First-principles data

We ran DFT-PBEsol on monoclinic Ag2In2Zr2TeSe5 (Pm) and found that its energy of formation is -0.7 eV/atom.
We ran SevenNet-0 (machine-learned potential) on cubic gallium niobate (F-43m) and found that its energy of formation is -2.3 eV/atom.
When monoclinic Y10BC (C2/m) is calculated with DFT-PBEsol, the energy of formation is 0.0 eV/atom.
We ran DFT (LDA) on MgSnP2 (I-42d) and found that its energy of formation is -0.3 eV/atom.